First-principles data

Task: estimate the PBE+D3(BJ) result for tetragonal ordered Na0.5Li0.5H [P4/mmm] (+1% (001) biaxial strain).
Answer: me* 0.46 m0

Task: estimate the MS2 result for monoclinic Sr2HfPbO6 [C2/m].
Answer: me* 0.39 m0